With HSE06 on r2SCAN geometries, we obtain for an O atom (bonded to 2 In and 1 Zn; to 2 In and 2 Zn without the defect; 3.44 Å from the defect) at interstitial H (charge -1; as H on metal; nearest metals Ga at 1.6 Å, Zn at 1.8 Å, Zn at 2.9 Å, Zn at 3.2 Å and Zn at 3.3 Å) in amorphous InGaZnO4 (a-InGaZnO4) (remark: such values missed their lab check; a learned potential made the glass; the structure isn't a minimum in HSE06; usually not the lowest form at this charge) a ¹⁷O QCC (C_Q) of 3.45 MHz.